DFT results

orthorhombic perovskite strontium zirconium oxide in Pnma, +1.5% (001) biaxial strain
functional: PBEsol
strain energy: 5.056 meV per atom
mean in-plane normal stress in the tension-positive convention: 3.977 GPa

TiSi2O6 in C222, +1.5% (001) biaxial strain
functional: MACE-MPA-0 (machine-learned potential)
strain energy: 2.292 meV per atom
mean in-plane normal stress in the tension-positive convention: 1.543 GPa

titanium indium nitride TiInN2 in C2/m, uniaxial [010] strain of +0.5%
functional: MACE-MPA-0 (machine-learned potential)
strain energy: 0.198 meV per atom
applied uniaxial stress (σ > 0 for tension): 1.085 GPa

alpha-lithium metaaluminate in R-3m, -2.4% (0001) biaxial strain
functional: SevenNet-l3i5 (machine-learned potential)
strain energy: 14.44 meV per atom
mean in-plane normal stress in the tension-positive convention: -12.24 GPa

V-W compound VW in Cmmm, -2% (001) biaxial strain
functional: r2SCAN
remark: doubtful: it includes the strain energy of another functional's geometry
strain energy: 23.01 meV per atom

hafnium zirconium niobium oxide Hf2ZrNbO8 in Pmm2, +1% (001) biaxial strain
functional: PET-OMAD-S (machine-learned potential)
strain energy: 3.984 meV per atom
mean in-plane normal stress in the tension-positive convention: 5.816 GPa

ZrTi3O8 in Pm, +1% uniaxial strain along [100]
functional: PET-OMat-S (machine-learned potential)
strain energy: 0.227 meV per atom
applied uniaxial stress (σ > 0 for tension): 0.434 GPa

tellurium (Te) in Pm-3m, -3% strain along the [110] axis, no transverse cell relaxation
functional: PBEsol
remark: doubtful
strain energy: 7.105 meV per atom